Calculated properties

D019 Mg₃Sn by PBE (remark: doubtful: it includes the strain energy of another functional's geometry) -> formation energy -0.11 eV per atom
rhombohedral Nb₂W₃Mo₂ in R3m, neutral W vacancy (VW) (next to 4 Mo, 4 Nb and 6 W), calculated in a cell of 28 atoms by PBEsol -> average displacement of first-nearest-neighbor atoms away from the defect site -0.023 Å, largest host-atom relaxation distance 0.092 Å